Calculated properties

Task: estimate the HSE06 result for Sc<sub>3</sub>Y<sub>2</sub>Al<sub>2</sub>N<sub>7</sub> in R-3m.
Answer: calculated lowest direct bandgap 2.137 eV